DFT results

With r²SCAN, we obtain for Ca4Pd2Cu (Cm) a volume of 26.4 Å³ per atom.

Calculations on Rb2TbTmTe4 (P2/m) with r2SCAN+rVV10 yield a volume of 36.3 Å³ per atom.

With r²SCAN, we obtain for Pd8GaSi2 (C2/m) a volume of 14.6 Å³ per atom.

With r²SCAN, we obtain for PuPO (Cmcm) a volume of 16.5 Å³ per atom.

Calculations on Na2Ag2PuTe4 (C2/m) with r2SCAN+rVV10 yield a volume of 28.2 Å³ per atom.

With r²SCAN, we obtain for LaRh2As2 (P4/nmm) a volume of 18.6 Å³ per atom.

Calculations on LaSn (Cmmm) with r²SCAN yield a volume of 30.0 Å³ per atom.

With r²SCAN, we obtain for LaIr2GaSi (I4mm) a volume of 18.2 Å³ per atom.

Calculations on Mg7Bi (P-6m2) with r²SCAN yield a volume of 23.4 Å³ per atom.

Calculations on Li3GaH6 (P2_1/c) with r²SCAN yield a volume of 8.3 Å³ per atom.

With r2SCAN+rVV10, we obtain for CsAgThS3 (Cmcm) a volume of 28.4 Å³ per atom.

Calculations on Rh2CuAl4 (P4/mmm) with r²SCAN yield a volume of 14.6 Å³ per atom.

With r²SCAN, we obtain for Ti2V11 (R-3m) a volume of 14.3 Å³ per atom.

With r²SCAN, we obtain for Li8CeSe6 (R-3) a volume of 20.1 Å³ per atom.

Calculations on AgBiVO5 (C2/c) with r²SCAN yield a volume of 15.0 Å³ per atom.

With r²SCAN, we obtain for Ti6AuSn (Pm-3) a volume of 17.1 Å³ per atom.

Calculations on Mg6FeGa2 (P-62m) with r²SCAN yield a volume of 19.0 Å³ per atom.

With r²SCAN, we obtain for YAg6Ge2 (P4/mmm) a volume of 18.7 Å³ per atom.

With r²SCAN, we obtain for Sc2Pt2InAl3 (Cm) a volume of 18.1 Å³ per atom.

Calculations on hexagonal LiZnSb (P63mc) with r²SCAN yield a volume of 20.2 Å³ per atom.

With r2SCAN+rVV10, we obtain for RbAgScBr5 (C2/c) a volume of 31.9 Å³ per atom.

With r2SCAN+rVV10, we obtain for K2MgTe2 (Ibam) a volume of 36.9 Å³ per atom.

With r²SCAN, we obtain for Lu5Re2O12 (C2/m) a volume of 12.5 Å³ per atom.

With r²SCAN, we obtain for Cs4SrNp3O12 (Im-3m) a volume of 17.4 Å³ per atom.